Computed values

When the etch step (*O)3Si(OH) + HF(g) → (*O)3SiF + H2O(g) (HF replacing OH, with a neighbouring group of the surface as the proton's relay) on OH-terminated α-cristobalite SiO2(101) (4.9 single silanols/nm²) (1.63 nm² surface cell) is calculated with HSE06-D3(BJ)//r2SCAN+rVV10 (remark: not checked against measurements), the adsorption energy before reaction (negative if bound) is -0.67 eV, the reaction energy (from the separated reactants to the separated products) is -0.24 eV, the reaction energy (from the separated reactants to the separated products, at the best site found) is -0.32 eV, the reaction energy (from the separated reactants to the adsorbed products, before desorption) is -0.47 eV and the desorption energy of the gaseous product is 0.23 eV.
We ran HSE06-D3(BJ)//r2SCAN+rVV10 on the etch step (*Si)3SiBr + H2O(g) → (*Si)2SiBr(OH) + *SiH (H2O breaking the Si-Si back bond) on Si(111), with one Br on each top Si atom (1.15 nm² cell) (remark: not checked against measurements) and found that its adsorption energy before reaction (negative if bound) is -0.07 eV and its reaction energy (from the separated reactants to the product) is 0.85 eV.